Simulation summary

## amorphous In-Ga-Zn oxide (In:Ga:Zn = 5:1:6), In atom (bonded to 6 O; 3.44 Å from the defect) at an O vacancy (charge +2; the missing O was bonded to 2 In and 2 Zn; nearest metals In at 2.2 Å, Zn at 2.5 Å, Zn at 2.5 Å, Zn at 2.9 Å and Zn at 3.2 Å)
LAK on r2SCAN geometries results
remark: such values missed their lab check, which had only other elements; a learned potential made the glass; includes a lasting rearrangement of the glass
¹¹⁵In C_Q: 148 MHz

## decomposition of surface-bound BH3 to surface-bound BH2 and hydrogen adatom on Pt(111)
harmonic transition-state theory on optB88-vdW//rev-vdW-DF2 results
remark: the same calculation in rev-vdW-DF2 missed its lab check on barriers; the saddle is mainly another motion than the bond's breaking; further bonds break past the saddle
200 °C forward rate constant, log10(k/s⁻¹): 13.0
300 °C forward rate constant, log10(k/s⁻¹): 13.1
400 °C forward rate constant, log10(k/s⁻¹): 13.1
log10 of the reverse rate coefficient in s⁻¹ per surface site at 300 °C, for unit coverages of the reacting species: 11.1
log10 of the reactive sticking probability at 300 °C: 0.0

## hexagonal lanthanum oxide (P-3m1), Si–N complex (Si_La–N_O), charge -1, spin 1/2, on the O site with 4 La at a mean 2.39 Å, about C1 symmetry, nucleus: La with 7 O at 2.32 to 2.79 Å, 3.86 Å from the atom with the most spin
PBEsol on HSE06 geometries results
remark: this charge is never the stable one; the cell is far too small for this state
Voronoi spin population of the atom: 0.008 electrons

## (0001)-oriented β-Si3N4 with surface concentrations of 6.0 × 10¹⁴ NH2/cm² and 6.0 × 10¹⁴ NH/cm², C atom (in C4H10O2Sb; bonded to 2 H, O and C; one of 2 alike) of the adsorbed product of the step N-H* + Sb(OEt)3 → N-Sb(OEt)2* + EtOH, adsorption density 0.67 nm⁻²
r2SCAN ΔSCF on r2SCAN+rVV10 geometries results
remark: not checked against measurements; the product may have lower forms; less sure, as electrons probably drifted into a level that the hole pulls down
core-level C 1s binding-energy shift (relative to C bonded to 2 H, O and C in gaseous Sb(OEt)3): -1.70 eV
final-state (screening) part of the C 1s shift (relative to C bonded to 2 H, O and C in gaseous Sb(OEt)3): -1.01 eV

## clean GaN(10-10) slab, C atom (bonded to H, 2 C and Co; one of 5 alike) of intact adsorbed CoCp(CO)2, adsorption density 1.01 nm⁻²
HSE06 ΔSCF on r2SCAN+rVV10 geometries results
remark: its lab check passed, but had no case like this
C 1s core-level binding energy (CLBE, from the surface's pre-adsorption vacuum level, aligned to one measured peak): 290.20 eV

## monoclinic gallium oxide, S–Fe complex (S_O–Fe_Ga), q = 0, S = 5/2, O site (3 Ga neighbors, d_avg = 1.91 Å) and Ga site (6 O neighbors, d_avg = 2.00 Å), point group ~C1
PBEsol on HSE06 geometries results
combined contribution of all iron atoms to the net spin magnetisation: 3.98 electrons
combined contribution of all gallium atoms to the net spin magnetisation: 0.08 electrons
combined contribution of all oxygen atoms to the net spin magnetisation: 0.77 electrons
combined contribution of all sulfur atoms to the net spin magnetisation: 0.17 electrons

## the reaction MoO2Br2* + Zn* → MoO2Br* + ZnBr* on Mo(110) precovered with 14.3 Zn per nm², 1.12 nm² cell
r2SCAN+rVV10//rev-vdW-DF2 results
remark: the same calculation in rev-vdW-DF2 missed its lab check on clean surfaces' barriers; the top lies below the separated reactants or products
activation energy relative to the separately adsorbed reactants: -0.02 eV

## the reaction Zn(C2H5)2* → Zn(C2H5)* + C2H5* on Rh(111) precovered with 15.9 Zn per nm², 1.01 nm² cell
harmonic transition-state theory on RPBE//rev-vdW-DF2 results
remark: may be too fast, as any rise to the separated fragments isn't counted
log10 of the reactive sticking probability at 300 °C: -11.7

## gaseous Mo(O)MeCl, name: chloro(methyl)oxomolybdenum
binary-encounter-Bethe (BEB) theory on G0W0 levels//ωB97X-D3(BJ) results
remark: not checked against measurements
total ionization cross section at an incident electron energy of 10 eV: 0.0779 Å²
total ionization cross section at an incident electron energy of 12 eV: 0.461 Å²
total ionization cross section at an incident electron energy of 15 eV: 1.99 Å²
total ionization cross section at an incident electron energy of 20 eV: 5.11 Å²
total ionization cross section at an incident electron energy of 30 eV: 9.17 Å²
total ionization cross section at an incident electron energy of 50 eV: 12.4 Å²

## a-InGaO (In:Ga = 1:1), O atom (bonded to 3 In and 1 Ga; 2.85 Å from the defect) at an O vacancy holding two H (charge 0; as two H on metals; the missing O was bonded to 3 Ga; nearest metals Ga at 1.6 Å, Ga at 2.1 Å, Ga at 2.4 Å, In at 3.3 Å and Ga at 3.4 Å)
r²SCAN results
remark: such values missed their lab check; a learned potential made the glass; includes a lasting rearrangement of the glass
C_Q(¹⁷O): 2.83 MHz
quadrupole asymmetry parameter η: 0.72

## ZrO2 (P42/nmc), tetragonal structure, in tension along [110], other stresses relaxed
r²SCAN results
remark: past the first instability in r2SCAN
volume strain εV in tension at ε = 5%: 3.4 %
volume strain εV in tension at ε = 7.5%: 5.3 %
volume strain εV in tension at ε = 10%: 7.3 %
volume strain εV in tension at ε = 12.5%: 9.4 %
volume strain εV in tension at ε = 15%: 11.6 %
volume strain εV in tension at ε = 17.5%: 14.0 %

## Si–N bond cleavage by aqueous HF2⁻ in the silicon nitride cluster model Si(OH)3-NHSiH3, 6 additional explicit water molecules, 1 M etchant, associative pathway, not the lowest path found
ωB97M-V/C-PCM//B3LYP-D4 results
remark: this method missed its lab check; ωB97M-V's Si-N barriers are far below those from measured etch rates
activation free energy at 25 °C (largest rise from the reactants or any earlier minimum): 57.1 kJ/mol

## interstitial Pd in amorphous Cu50Zr50, optimized from starting points in the largest free-volume pockets, avg. over sites
r²SCAN results
remark: a learned potential made the glass
net Bader charge on Pd at the saddle point of the lowest-barrier jump: -1.52 e
Bader atomic volume of Pd at the saddle point of the lowest-barrier jump: 22.9 Å³
magnetic moment on Pd at the transition state for the lowest-energy-barrier hop: 0 μ_B
nearest-neighbour distance of Pd at the saddle point of the lowest-barrier hop: 2.49 Å

## clean CoSi2(111) (Si-Co-Si trilayer at the surface) after uptake of 0.9 Cl/nm², A = 1.10 nm² per surface cell
rev-vdW-DF2//r2SCAN+rVV10 results
Φ: 5.21 eV
work function change relative to the unmodified surface: -0.09 eV

## interstitial O near the interface of nitrided SiO2 on Si(110), 9.4 Å into the Si from interface 2, bonded to 2 Si at charge 0
HISS results
remark: one site in one model; shallow levels aren't counted
stable charge state throughout the Si band gap: 0.00 e

## quartz (silica) (P3_221), B interstitial (B_i), net magnetization 1 μB (q = 0), 0 μB (q = -1), metastable geometry for q = -1
r²SCAN results
remark: one charge is never the lowest (negative U); a lower electronic state was found; such values missed their lab check
reorganisation energy λ for q = 0, starting at the q = -1 equilibrium geometry: 2.36 eV
reorganisation energy λ for q = -1, starting at the q = 0 equilibrium geometry: 2.13 eV